Q: What does r²SCAN give for Pd2Si (space group P-62m, #189)?
A: The calculated E_gap is 0.00 eV.
Measurements on it find a band gap of 0 eV (a metal, no gap).

Q: What does r²SCAN give for InB3O6 (space group Ibam)?
A: The bulk modulus B0 is 162 GPa.

Task: estimate the r2SCAN+rVV10 with HSE06 band edges result for cubic ZnSe(110)/orthorhombic InPO4(112).
Answer: valence-band offset (ZnSe minus InPO4) 2.69 eV and conduction-band offset (ZnSe minus InPO4) 0.501 eV

Task: estimate the r2SCAN with HSE06 band edges result for the TiN–Ga2AsSb(001) interface (remark: this method failed a lab check: a barrier's change between two contacts on one III–V crystal; this method failed a lab check: a barrier's change between two nitrides or other such compounds on Si or Ge).
Answer: n-type Schottky barrier 0.393 eV and p-type Schottky barrier 0.0182 eV

Task: estimate the r2SCAN+rVV10 with HSE06 band edges result for a film of α-W(100) on cubic Bi4Si3O12(100) (remark: this method failed a lab check: a barrier's change between two metals on one substrate).
Answer: n-type Schottky barrier 2.19 eV and p-type Schottky barrier 2.65 eV

Task: estimate the r²SCAN result for the Cd–BAs(110) interface.
Answer: interfacial energy 1.23 J m⁻²

Q: What does HSE06 with spin–orbit coupling give for a Mg0.25Zn0.75O/Mg0.25Cd0.0625Zn0.6875O heterostructure on a (10−10) GaN substrate?
A: The conduction-band offset (Mg0.25Cd0.0625Zn0.6875O minus Mg0.25Zn0.75O) is -0.145 eV, the calculated bandgap of Mg0.25Zn0.75O is 3.03 eV and the calculated bandgap of Mg0.25Cd0.0625Zn0.6875O is 2.87 eV.

Task: estimate the r2SCAN+rVV10 with HSE06 band edges result for Au(001) on ZrO2-ended BaZrO3(001) (cubic perovskite structure).
Answer: n-type Schottky barrier 2.39 eV

Task: estimate the r2SCAN+rVV10 result for InHf3N2 (space group P63/mmc).
Answer: work of adhesion to Cu(111) (r2SCAN+rVV10) 4.43 J m⁻²

Task: estimate the r2SCAN+rVV10 with HSE06 band edges result for a film of rhombohedral PtTe(0001) on tetragonal Ga2AsP(100) [zincblende (110)] (remark: this method failed a lab check: a barrier's change between two metals on one substrate).
Answer: n-type Schottky barrier 1.24 eV and p-type Schottky barrier 0.516 eV

Q: What does r2SCAN+rVV10 give for hexagonal NbSe2(0001) on a hexagonal AlN(10-10) substrate?
A: The shortest film–substrate distance is 2.32 angstrom and the interface dipole potential is 1.06 eV.

Task: estimate the r2SCAN+rVV10 result for cubic Ca3SnO(110) on a cubic AlSb(110) substrate.
Answer: work per unit area to separate the interface into two free surfaces 0.925 J m⁻², shortest film–substrate distance 2.75 angstrom and interface dipole potential -2.20 eV

Task: estimate the r2SCAN+rVV10 with HSE06 band edges result for a film of tetragonal CuMnAs(100) on orthorhombic Ag3PS4(010) (remark: this method failed a lab check: a barrier's change between two metals on one substrate).
Answer: n-type Schottky barrier 1.20 eV and p-type Schottky barrier 1.10 eV

Q: What does r2SCAN+rVV10 give for C49 ZrSi2(010) on a hexagonal ZnO(10-10) substrate (remark: this method failed a lab check: work of separation)?
A: The work per unit area to separate the interface into two free surfaces is 2.10 J m⁻².

Task: estimate the r2SCAN+rVV10 with HSE06 band edges result for a film of β′-TaRu(110) on rhombohedral Al4C3(0001) (remark: this method failed a lab check: a barrier's change between two metals on one substrate).
Answer: n-type Schottky barrier 0.408 eV and p-type Schottky barrier 1.73 eV

Task: estimate the r2SCAN+rVV10 result for defect chalcopyrite ZnIn2Se4(001) on an orthorhombic PbZrO3(001) substrate, fit 2.
Answer: work per unit area to separate the interface into two free surfaces 1.09 J m⁻², shortest film–substrate distance 2.16 angstrom and interface dipole potential 1.82 eV

Task: estimate the r2SCAN+rVV10 result for I-42d CuGaSe2(110) on P-3m1 Ho2O2Se(0001).
Answer: work per unit area to separate the interface into two free surfaces 0.550 J m⁻², shortest film–substrate distance 1.87 angstrom and interface dipole potential 1.12 eV

Q: What does r2SCAN+rVV10 give for hexagonal LaSeF(10-14) on a β-YSF(10-10) substrate, fit 2?
A: The work per unit area to separate the interface into two free surfaces is 1.04 J m⁻², the shortest film–substrate distance is 2.35 angstrom and the interface dipole potential is -0.799 eV.

Task: estimate the HSE result for ordered MgTe0.75Se0.25 (space group P-4m2, #115).
Answer: calculated direct gap Eg^dir 3.06 eV and calculated electronic band gap Eg with SOC included 2.78 eV

Q: What does r2SCAN+rVV10 with HSE06 band edges give for tetragonal Sr2TiO4(001)/cubic PbS(100)?
A: The valence-band offset (Sr2TiO4 minus PbS) is -1.59 eV and the conduction-band offset (Sr2TiO4 minus PbS) is 1.50 eV.

Q: What does r2SCAN+rVV10 with HSE06 band edges give for rhombohedral GeSb2Te4(0001)/hexagonal BN(0001)?
A: The valence-band offset (GeSb2Te4 minus BN) is 2.12 eV and the conduction-band offset (GeSb2Te4 minus BN) is -3.17 eV.

Task: estimate the r2SCAN+rVV10 with HSE06 band edges result for hexagonal LaSeF(10-10)/cubic NaBr(100).
Answer: valence-band offset (LaSeF minus NaBr) 1.50 eV and conduction-band offset (LaSeF minus NaBr) -1.39 eV

Task: estimate the r2SCAN+rVV10 result for Fm-3m Pt(110) on Amm2 La4O4Se3(100).
Answer: shortest film–substrate distance 2.08 angstrom and interface dipole potential 2.06 eV

Q: What does r²SCAN give for bcc Na?
A: The net magnetic moment μ is 0.00 Bohr magnetons per atom.

Task: estimate the r²SCAN result for CoMo on amorphous ZrO2 (remark: a learned potential made the glass; this method failed a lab check: effective work function on HfO₂).
Answer: WF_eff 4.12 eV

Q: What does r2SCAN+rVV10 give for α-Al(100) on a rock-salt KF(100) substrate, fit 2 (remark: this method failed a lab check: work of separation)?
A: The work per unit area to separate the interface into two free surfaces is 0.367 J m⁻².

Task: estimate the r2SCAN+rVV10 result for monolayer GaS on TiC(100).
Answer: work per unit area to rigidly separate the interface 0.461 J m⁻², equilibrium interlayer distance deq 2.95 angstrom, WF of the contact 4.64 eV and shift of the vacuum level caused by the 2D overlayer -0.389 eV

Q: What does r2SCAN+rVV10 give for bcc Nb(110) on a hexagonal BeO(10-10) substrate, fit 2 (remark: this method failed a lab check: work of separation)?
A: The work per unit area to separate the interface into two free surfaces is 1.27 J m⁻².

Q: What does r2SCAN+rVV10 with HSE06 band edges give for a film of hexagonal LaCu2(10-11) on rhombohedral AgScO2(0001) (remark: this method failed a lab check: a barrier's change between two metals on one substrate)?
A: The n-type Schottky barrier is 0.215 eV and the p-type Schottky barrier is 3.31 eV.

Task: estimate the r2SCAN+rVV10 with HSE06 band edges result for cubic Mg2Sn(111)/cubic Rb2PtCl6(111), fit 2.
Answer: valence-band offset (Mg2Sn minus Rb2PtCl6) 2.09 eV and conduction-band offset (Mg2Sn minus Rb2PtCl6) -0.882 eV

Task: estimate the r2SCAN+rVV10 with HSE06 band edges result for a Sb2Te2Se/InSe heterobilayer (remark: this method failed a lab check: barrier for holes).
Answer: valence-band offset (InSe minus Sb2Te2Se) -1.22 eV

Task: estimate the r2SCAN+rVV10 with HSE06 band edges result for orthorhombic CuSbS2(001)/monoclinic Ga2O3(100).
Answer: valence-band offset (CuSbS2 minus Ga2O3) 2.69 eV and conduction-band offset (CuSbS2 minus Ga2O3) 0.165 eV